r²SCAN run on Ni4Pt5 (C2/m, monoclinic) finished: cell volume per atom = 13.4 Å3/atom
r²SCAN run on In7GaO12 (R-3, rhombohedral) finished: cell volume per atom = 12.7 Å3/atom
HSE run on Al2V4O9 (P-3c1, trigonal) finished: cell volume per atom = 9.5 Å3/atom
HSE run on BaLaZnFeO5 (P4mm, tetragonal) finished: cell volume per atom = 13.7 Å3/atom
r²SCAN run on NaB4N4H (P21/c) finished: cell volume per atom = 10.7 Å3/atom
r2SCAN+rVV10 run on CsTbMo2O8 (Pccm, orthorhombic) finished: cell volume per atom = 15.8 Å3/atom
r²SCAN run on Zn13VO14 (P3, trigonal) finished: cell volume per atom = 12.0 Å3/atom
r2SCAN+U+rVV10 run on Sr5CuO3(O2)3 (P2/m, monoclinic) finished: cell volume per atom = 14.2 Å3/atom